Calculated properties

a slab model of the tetragonal ZrO2 (112) surface (P42/nmc, free-standing, 3 cation layers) (3.6 x 3.6 x 5.2 Å reference cell for hkl, uncovered surfaces, symmetry kept fixed) was studied in one-shot HSE06 on r2SCAN+rVV10 orbitals and geometries (remark: not checked against measurements), where its E(parent bulk) − E(monoclinic P21/c bulk) equals 96.6 meV per cation. a free-standing (001) film of 8 cation layers cut from polar orthorhombic (Pca21) Hf0.5Zr0.5O2 (polar axis c, Hf and Zr in alternate planes, in-plane lattice relaxed, with areas as cut, bare, faces named by its polarization as cut) was studied in HSE06 on r2SCAN+rVV10 geometries (remark: not checked against measurements), where its E(parent bulk) − E(monoclinic P21/c bulk) equals 67.1 meV per cation. Within LDA on r2SCAN+rVV10 geometries, a slab model of the tetragonal HfO2 (001) surface (P42/nmc, free-standing, 6 cation layers) (orientation given for a 3.6 × 3.6 × 5.2 Å bulk cell, 1×2 slab cell, adsorbate-free) (remark: not checked against measurements) is found to have an E(parent bulk) − E(monoclinic P21/c bulk) of 114.6 meV per cation.